In5As2PSO2 in Pmm2; BLYP (remark: doubtful: it includes the strain energy of another functional's geometry); ΔE_mix vs. Pmm2 In5As3SO2 and Pmm2 In5P3SO2: 1.637 meV atom⁻¹
L12 Pd3Sn in Pm-3m, +3% biaxial strain in the (110) plane; DFT (PBEsol) (remark: without LO-TO splitting); ω_max(Γ): 208 cm-1
Cu2CdSnTe4 in I-42m; BEEF-vdW; softest optical mode frequency at q = 0 (negative if unstable): 37.39 cm-1
AgNiO2 in C2/m; PBEsol+DMFT; calculated energy gap: 0.00 eV
Ti2FeSn3 in Cmmm; SevenNet-0 (machine-learned potential) (remark: not the ground state); bulk modulus B0: 91 GPa
In2BiTe in R-3m; DFT (PBEsol); elastic constant C13: 40.19 GPa; elastic constant C33: 69.65 GPa; elastic constant C44: 30.78 GPa; νH: 0.320; polycrystalline longitudinal elastic wave velocity vl: 3.094 km s⁻¹; polycrystalline transverse sound velocity: 1.591 km s⁻¹
SrNiZn2 in R3m; DFT (r2SCAN); average volume per atom: 20.9 Å³/atom
Sc2NiBi in Amm2; PET-OMat-S (machine-learned potential); bulk modulus B0: 79 GPa
Ca3Zn3BiP2H3 in R3; DFT (PBEsol); calculated minimum vertical band gap: 1.456 eV
NbIrCo2 in P4/mmm; DFT-LDA; calculated energy gap: 0.00 eV
Ni2PdO4 in Cmmm; HSE12s (remark: not the ground state); highest zone-center phonon frequency of the computed cell: 656.4 cm-1; maximum local spin moment: 1.823 μB
BaMg4Ga2Si in P4/mmm; DFT (r2SCAN) (remark: without LO-TO splitting); ω_max(Γ): 281 cm-1
Cd2Ni3Si in R-3m; SevenNet-0 (machine-learned potential) (remark: without LO-TO splitting); ω_max(Γ): 342 cm-1
In2AlGaSe4 in Cm; hybrid DFT (HSE06); calculated energy gap: 1.28 eV
In3Al3NP5 in P3m1, +1.5% uniaxial strain along [1-100]; r2SCANh; average volume per atom: 21.3 Å³/atom
AlGa4N5 in I4/m; PET-OMAD-S+D3(BJ) (machine-learned potential); softest optical mode frequency at q = 0 (negative if unstable): 179.4 cm-1
BaNbB4 in Cmmm; DFT (r2SCAN); calculated energy gap: 0.00 eV
Sr6Ca2N4Se in R3m, +0.8% biaxial strain in the (0001) plane; DFT (r2SCAN) (remark: without LO-TO splitting); ω_max(Γ): 433 cm-1
MgTi2Sn in P4/mmm; SCAN (remark: doubtful: it includes the strain energy of another functional's geometry); formation energy per atom: -0.24 eV per atom
Fr2CsK3Br6 in C2/m; PET-MAD-S 1.6 (machine-learned potential); average volume per atom: 43.4 Å³/atom
YRu2Sb2 in I4/mmm; revTPSS; calculated energy gap: 0.00 eV
Y5Sc3O4 in C2; MACE-MPA-0 (machine-learned potential); average volume per atom: 18.4 Å³/atom
TaAlCu4 in F-43m; MS1; average volume per atom: 12.9 Å³/atom
SnSi3 in P-4m2, +3% uniaxial strain along [100], other dimensions held; hybrid DFT (HSE06); calculated energy gap: 0.76 eV